Simulation summary

HfInF7 (Amm2)
functional: HSE06 hybrid DFT
calculated bandgap energy: 7.18 eV

HfPbS3 (R3c)
functional: HSE06 hybrid DFT
calculated bandgap energy: 1.96 eV

GaRhTi (P63/mmc)
functional: r2SCAN+rVV10
calculated bandgap energy: 0.00 eV

BiTl5Ge2I12 (R3)
functional: HSE06 hybrid DFT
calculated bandgap energy: 2.39 eV